Calculated properties

Crystal  Symmetry  Functional  Result
C3H10ClNO3  P212121  r2SCAN+rVV10  electron band mass 7.70 m_e
Hg2O2Rb  P-1  r2SCAN meta-GGA  mean Bader charge on rubidium atoms 0.85 e; mean Bader charge on mercury atoms 0.63 e; mean Bader charge on oxygen atoms -1.05 e
CuMg4Pd  I422  r2SCAN meta-GGA  hyperbolic window width 0.00 eV; average imaginary part of the interband relative permittivity (800–2500 nm) 36
BaGe2Pd  Cmcm  r2SCAN meta-GGA  unscreened free-carrier plasma energy ħω_p 4.33 eV; minimum unscreened plasma energy over polarizations 2.42 eV; lowest plasmon energy 11.90 eV; −Re(ε)/Im(ε) at a wavelength of 633 nm 0.15; solar energy absorption of an opaque layer 46 %; T_vis of a 10 nm film 40 %
Ba2CuNi2  R-3m  r2SCAN+rVV10  elastic stiffness C11 92.8 GPa; elastic stiffness C12 31.1 GPa; elastic stiffness C13 2.9 GPa; elastic stiffness C33 36.1 GPa; elastic stiffness C44 -0.7 GPa; elastic stiffness C14 -0.3 GPa
Hf3TiPt2N  Immm  r2SCAN meta-GGA  mean atomic volume 17.1 Å^3/atom
C8H7Cl4N2O2  P2_1/m  r2SCAN+rVV10  real part of the relative permittivity at 633 nm 4.0; imaginary part of the dielectric constant at a wavelength of 633 nm 0.03
Mo2Ti3V4  C2/m  r2SCAN meta-GGA  mean Bader charge on titanium atoms 0.89 e; mean Bader charge on vanadium atoms 0.01 e; mean Bader charge on molybdenum atoms -1.36 e